DFT results

When Ta3W13 (Amm2) (-2% uniaxial strain along [010]) is calculated with r²SCAN, the DOS near EF (about ±0.4 eV) is 0.360 states/eV per atom, the energy difference ΔE with respect to the unstrained lattice is 6.937 meV/atom and the uniaxial tensile stress (negative in compression) is -6.824 GPa.
When Sc6S2OSe6 (Imm2) (-1.2% biaxial strain in the (001) plane) is calculated with r²SCAN, the V/N is 31 A^3/atom.